First-principles data

Ge substituting for As (site 1 of 3) in Ga2PAs in Pm (1 in 6) was studied in r2SCAN meta-GGA (remark: doubtful), where its ΔE_sub equals 1.49 eV.

P substituting for Te (site 2 of 3) in Ga4Te3Se in P3m1 (1 in 12) was studied in vdW-DF-cx (remark: doubtful: it includes the strain energy of another functional's geometry), where its ΔE_sub equals 0.72 eV.

Ga_{W} in MoWS2Se2 in P-6m2 (1 in 4) was studied in PBE+D3(BJ), where its ΔE_sub equals 4.13 eV.

Within DFT (PBEsol), In_{Sn} in Sn2SeTe in R-3m (1 in 14) is found to have a ΔE_sub of 0.19 eV.

Within DFT-LDA, substitutional B on the Zn site in ordered Cd0.5Zn0.5Se in P-4m2 (on 1 of 8 sublattice sites) (remark: doubtful: it includes the strain energy of another functional's geometry) is found to have a ΔE_sub of 3.16 eV.

Within DFT (PBEsol), Ga substituting for Zn (site 1 of 4) in CdZn4SSe4 in Cm (1 in 12) is found to have a ΔE_sub of 1.09 eV.

Within TPSS, W_{Na} in FeNaAs in P4/nmm (1 in 8) (remark: doubtful: it includes the strain energy of another functional's geometry) is found to have a ΔE_sub of 2.07 eV.

Within DFT (PBEsol), Cl_{S} (site 1 of 2) in Cd3SSe2 in Cm (1 in 6) is found to have a ΔE_sub of 0.50 eV.

Within DFT (PBEsol), Fe_{Ir} in IrO2 in P42/mnm (1 in 8) is found to have a ΔE_sub of -1.32 eV.

Within r2SCAN meta-GGA, As substituting for Si (next to 3 Hf, 2 Si and 4 Ti) in HfTiSi2 in Pmn21 (1 in 16) is found to have a ΔE_sub of 0.31 eV.

Sb_{Ti} (site 2 of 2) in TiSiO4 in P2 (1 in 6) was studied in DFT (PBE), where its ΔE_sub equals 6.74 eV.

Se substituting for Cl in LiInAsCl in R3m (1 in 7) was studied in MACE-MPA-0+D3(BJ) (machine-learned potential), where its ΔE_sub equals 1.18 eV.